Simulation summary

LDA gives the (100) surface plane of TaNb8 (No. 139) (film 14.7 angstroms in thickness) (remark: doubtful: it includes the strain energy of another functional's geometry) a specific surface energy of 2.76 J m-2.
MACE-MPA-0 (machine-learned potential) gives the (100) surface plane of MnCoGa (No. 107) (film 4.4 angstroms in thickness) a specific surface energy of 1.93 J m-2.